compound & space group & system & method & result \\
\hline
BeF$_6$Pd & P$\bar{1}$ & - & r2SCAN+rVV10 & ρ$_{calc}$ 4.26 g cm⁻³; energy above the lowest-energy combination of other phases 36 meV per atom \\
HfLuNbO$_6$ & Cc & - & DFT-HSE06 & calculated E$_{gap}$ 5.20 eV \\
I-Cu$_2$S$_4$W & - & - & HSEsol & magnetic moment per atom 0.00 μB per atom \\
InNaP$_2$Rb$_2$ & Ibam & - & DFT-HSE06 & magnetic moment per atom 0.00 μB per atom \\
CoCr$_4$O$_8$Zn & F$\bar{4}$3m & - & r2SCAN+U & volume 10.4 Å³ per atom \\
Be$_2$H$_7$La & C2/m & - & DFT-r2SCAN & E$_{form}$ -0.34 eV atom⁻¹ \\
LiS$_2$Tl & I$\bar{4}$2d & - & r2SCANh & calculated E$_{gap}$ 2.18 eV \\
Br$_5$Cs$_3$Zn & I4/mcm & - & DFT-PBE & ρ$_{calc}$ 3.79 g cm⁻³; energy above the lowest-energy combination of other phases 1 meV per atom; atomisation energy per atom 2.69 eV atom⁻¹ \\
LaO$_6$PaRa$_2$ & R$\bar{3}$ & - & DFT-r2SCAN & E$_{form}$ -3.51 eV atom⁻¹ \\
Ag$_3$Cd$_2$Fe$_3$S$_8$ & Cc & - & r2SCAN+rVV10 & magnetic moment per atom 0.31 μB per atom \\
CuSbTe$_2$Ti & P$\bar{3}$m1 & - & DFT-r2SCAN & volume 25.8 Å³ per atom \\
C$_4$Cd$_3$N$_8$Tl$_2$ & C2/m & - & DFT-r2SCAN & E$_{form}$ 0.01 eV atom⁻¹ \\
Eu$_2$P$_3$Pd$_6$ & P$\bar{6}$2m & - & r2SCAN+rVV10 & B$_0$ 127 GPa \\
ClIW & P$\bar{1}$ & - & r2SCAN+rVV10 & ρ$_{calc}$ 6.92 g cm⁻³; energy above the lowest-energy combination of other phases 50 meV per atom; atomisation energy per atom 4.28 eV atom⁻¹ \\
AsCuNa$_2$ & P6$_3$/mmc & - & r2SCAN+rVV10 & magnetic moment per atom 0.00 μB per atom \\
FePRe & P$\bar{6}$2m & no spin & DFT-r2SCAN & E$_{form}$ -0.24 eV atom⁻¹ \\